DFT results

At the HSE06 level, B on C's site next to Si on C's site in 4H-SiC (P63mc) (4H polytype, charge 0, spin 1/2, on the quasi-cubic site of C and the quasi-cubic site of C, about C1 symmetry, nucleus: C with 4 Si at 1.88 to 1.89 Å, 3.11 Å from the atom with the most spin) shows an isotropic HFCC for ¹³C of 21.4 MHz, a dipolar ¹³C hyperfine coupling constant T (A∥ = a_iso + 2T) of 5.41 MHz, a spin density integrated over the atom's Voronoi cell of 0.052 electrons, a PAW-sphere s spin population of the atom of 0.004 electrons and a PAW-sphere p spin population of the atom of 0.029 electrons. According to HSE06, a substitutional Pd atom in cubic diamond (carbon) (charge 0, spin 1, about C3v symmetry, nucleus: C with 3 C at 1.48 to 1.51 Å and 1 Pd at 1.86 Å, 1.86 Å from the atom with the most spin, mean of 3 alike) has an isotropic HFCC for ¹³C of 22.6 MHz, a dipolar ¹³C hyperfine coupling constant T (A∥ = a_iso + 2T) of 20.1 MHz, a spin density integrated over the atom's Voronoi cell of 0.328 electrons, a PAW-sphere s spin population of the atom of 0.013 electrons and a PAW-sphere p spin population of the atom of 0.214 electrons.